DFT results

r2SCAN meta-GGA gives AgBPO₂F₅ in P1, No. 1 a magnetic moment of 0.0 μ_B/atom. When Cu2O(SO4) (C2/m) is measured, the formation enthalpy is -223.8 kcal/mol, or -1.213 eV/atom (single crystal, 298 K). r²SCANh gives Cu₂O(SO₄) in Fddd, No. 70 a ΔH_f of -1.1 eV per atom. DFT (PBEsol) gives Ba₂AcNbO₆ in Fm3̄m, No. 225 a calculated bandgap energy of 3.0 eV. r2SCAN meta-GGA gives RbRaBr₃ in Pnma, No. 62 a V/N of 40 Å³/atom. r²SCAN+rVV10 predicts that SrZnPF in P4/nmm, No. 129 has a magnetic moment of 0.0 μ_B/atom. r2SCAN meta-GGA predicts that Co₃GeSi₂ in P2₁2₁2₁, No. 19 has a volumetric mass density of 7.69 g cm⁻³, a formation energy ΔE_cp relative to the most competing phases of 56 meV/atom, an atomization energy per atom of 4.86 eV per atom and a D(E_F) of 0.17 per eV per atom. Experimentally, Na2Cu4S3 (C2/m) has a density of 4.45 g/cm³ (Ag4K2S3 type, single crystal, directly measured density). DFT (PBE) predicts that Na₂Cu₄S₃ in C2/m, No. 12 has a volumetric mass density of 4.33 g cm⁻³, a formation energy ΔE_cp relative to the most competing phases of 18 meV/atom, an atomization energy per atom of 3.34 eV per atom and a D(E_F) of 0.02 per eV per atom. r2SCAN meta-GGA gives AgMgF₅ in Imma, No. 74 a magnetic moment of 0.0 μ_B/atom. r2SCAN meta-GGA gives Cs2BiBS4 in C2/m a ΔH_f of -0.9 eV per atom. r²SCAN+U, with Eu²⁺ and U = 5 eV gives Eu₂Sc₂O₅ in Ima2, No. 46 a band gap calculated using r²SCAN+U with explicit 4f electrons of 1.80 eV. r2SCAN meta-GGA predicts that LuOs in Fm3̄m, No. 225 has a volumetric mass density of 14.00 g cm⁻³ and an atomization energy per atom of 5.52 eV per atom. As measured, CoSe (P63/mmc) has a formation enthalpy of -14.6 kcal/mol (298 K). DFT (PBEsol) gives CoSe in P4/nmm, No. 129 a ΔH_f of -0.3 eV per atom.